Calculations on a N interstitial (N_{i}) in hafnon (HfSiO4) with HSE06 yield a no-phonon line energy for electron trapping by the defect in charge state 0 of 4.17 eV, a Franck–Condon relaxation energy on electron trapping by the 0 charge state of 1.66 eV, an avg. phonon energy (e⁻ capture at q = 0) of 80 meV, a lower bound on the Huang–Rhys factor S for electron capture in charge state 0 of 20.7, a classical electron capture barrier ΔEb (initial charge 0) of 0.94 eV and an emission peak energy for radiative electron capture in charge state 0 of 2.50 eV.